formula, symmetry, case, method, remark, result
InGaZnO4, P2/m, "Li on Zn's site next to Zn on Ga's site, with its cations ordered, in its lowest form at each charge", hybrid DFT (HSE06), the supercell may bias an open shell's anisotropy; it may have changed its form; not checked against measurements, "CTL (0/-1) referenced to the valence band edge, -2% in-plane biaxial strain on (001) 0.654 eV; CTL (0/-1) referenced to the valence band edge, +2% in-plane biaxial strain on (001) 0.876 eV"
4H-SiC, -, "boron–oxygen complex (B_C–O_C), most favourable atomic arrangement for each defect charge", hybrid DFT (HSE06), a charge isn't stable at this strain; not checked against measurements, "CTL (+1/0) referenced to the valence band edge, -2% in-plane biaxial strain on (001) 2.628 eV"